Within r2SCAN, MgAu3In (Cm) is found to have an average atomic basin volume of magnesium from Bader analysis of 5.7 Å3, an average atomic basin volume of gold from Bader analysis of 22.8 Å3 and an average atomic basin volume of indium from Bader analysis of 17.8 Å3.